crystal; symmetry; functional; result
monoclinic Cl2F4TiTl2; C2/m; r2SCAN; atomic volume 20.4 Å^3/atom
rhombohedral magnesium gallium chromium sulfide Mg2GaCr3S8; R-3m; r²SCAN + spin-orbit coupling; "magnetocrystalline anisotropy constant -0.10 MJ/m³; magnetocrystalline anisotropy energy -0.056 meV per magnetic atom"
NiAs-type PtSb; -; r2SCAN; "G-modulus 33.0 GPa; Young's modulus of elasticity 91.8 GPa; Poisson's ratio 0.39; ρ 12.6 g/cm3; bulk modulus B 137 GPa; universal anisotropy 0.56"
monoclinic rubidium silver scandium chloride RbAgScCl6; C2; HSE06; theoretical min. direct gap 1.82 eV
orthorhombic Ti-Pd-In compound TiPd3In2; Cmmm; r2SCAN; "Ti 3d PDOS per atom integrated over occupied states 2.7; occupied Ti 3d band centre relative to EF -2.41 eV; Pd 4d PDOS per atom integrated over occupied states 9.3; occupied Pd 4d band centre relative to EF -3.60 eV; In 5s PDOS per atom integrated over occupied states 1.1; occupied In 5s band centre relative to EF -6.52 eV"
LaZrNi2As2; P-3m1; r2SCAN; bulk modulus B0 129 GPa
monoclinic palladium selenide Pd3Se2; C2/c; r2SCAN; "real part of the dielectric function at 633 nm -5.0; Im(ε) at 633 nm 17"
Pt2ZnIn; P4/mmm; r2SCAN; "real part of the dielectric function at 633 nm -3.0; Im(ε) at 633 nm 9.3"
rhombohedral B2KO6RaY; R3m; HSE06; "theoretical min. direct gap 5.56 eV; theoretical band gap in the presence of spin-orbit coupling 5.57 eV; theoretical direct band gap with SOC 5.57 eV"
tetragonal AgInSe4Si; I-4; r²SCAN+rVV10; "K/μ 2.00; longitudinal elastic wave velocity (vl) 3.47 km/s; shear sound velocity 1.90 km/s; vm 2.12 km/s; Debye temperature 215 K; amorphous limit of the lattice thermal conductivity 0.47 W/mK"
tetragonal hafnium vanadium antimonide HfVSb; I4/mmm; r2SCAN; "mean atoms-in-molecules (AIM) basin volume for Hf 16.5 Å³; mean atoms-in-molecules (AIM) basin volume for V 13.4 Å³; mean atoms-in-molecules (AIM) basin volume for Sb 28.0 Å³"
Li5NAt2; Immm; r²SCAN shifted to the HSE06 gap + spin-orbit coupling; "long-wavelength refractive index 2.11; optical permittivity ε_opt 4.44; refractive index n (λ = 589 nm) 2.24; birefringence in the long-wavelength limit 0.027; optical birefringence at 589 nm 0.033; photon energy hν at the 1 per micron onset of direct absorption 2.71 eV"
Sc6P3Se2S; C2/m; r2SCAN; "S 3p PDOS per atom integrated over occupied states 4.9; occupied S 3p band centre relative to EF -5.02 eV"
monoclinic Cr-Fe-Pd compound CrFe2Pd8; C2/m; r²SCAN + spin-orbit coupling; "magnetocrystalline anisotropy constant 0.58 MJ/m³; magnetocrystalline anisotropy energy 0.19 meV per magnetic atom; μ₀H_K 4.4 T; magnetic hardness parameter 2.55; upper limit of the energy product 22 kJ/m³; spin contribution to the magnetization 0.34 T"
triclinic C11H20N2O4; P-1; r²SCAN+rVV10; "elastic tensor component C44 9.5 GPa; elastic tensor component C55 8.5 GPa; elastic tensor component C66 9.6 GPa; elastic tensor component C14 0.5 GPa; elastic tensor component C15 -1.7 GPa; elastic tensor component C16 -0.8 GPa"
monoclinic CeSb2Se6Tl2; C2/m; r²SCAN+rVV10; "shortest Ce–Se bond length 2.86 angstrom; shortest Sb–Se bond length 2.86 angstrom; shortest Tl–Se bond length 3.24 angstrom"